Calculated properties

## F-covered monoclinic ZrO2(-111), 18.0 F atoms/nm², top Zr atom (originally bonded to 6 F; already out on the surface, 6.4 Å from its lattice site) carrying 1 DME (DME = 1,2-dimethoxyethane), reconstructed surface, 1.33 nm² cell
r²SCAN+rVV10 results
remark: includes a rearrangement of the surface; the surface has many rebuilt forms, and lower ones may exist; the surface is metastable, as it has a lower form
net Bader charge on the Zr atom: 2.83 e
sum of the Bader charges of the ligands: 0.21 e
Δz of the Zr atom (positive outward): -0.60 Å
minimum Zr-surface bond length: 2.05 Å
number of remaining Zr–surface bonds: 4